formula  space group  system  method  result
Al7 Ga1 N8  No. 8  missing N atom, crystallographic site 4b, atomic coordinates (0.15, 0.25, 0.17)  DD-RSH-CAM  trap level Et − Ev (3+/2+) 1.32 eV; trap depth Ec − Et (3+/2+) 4.73 eV; trap level Et − Ev (2+/+) 1.37 eV; trap depth Ec − Et (2+/+) 4.68 eV; trap level Et − Ev (+/0) 4.65 eV; trap depth Ec − Et (+/0) 1.40 eV
C₉H₁₀AgNO₂(012)  No. 4  outermost layer H (out of CNH₃), subsurface CH₂ (out of Ag₂C₃H₂), half a layer of C, 2 C, CH₃ (out of CH₄), CH, 2 H (out of CH₂), O, 2 H, CNH₂ (out of CNH₃) and CH, from the bulk band edges  HSE06  ionisation energy 6.09 eV
BaReH₉ (barium nonahydridorhenate)  No. 194  (101̄2) surface, outermost layer H, subsurface 2 H and 2 H  r²SCAN  out-of-plane displacement of outer hydrogen atoms (positive away from the slab centre) -0.14 Å
C1 Ca1 La2(101̄1)  No. 164  outermost layer half a layer of Ca, subsurface La  r²SCAN  surface energy σ 0.66 J/m^2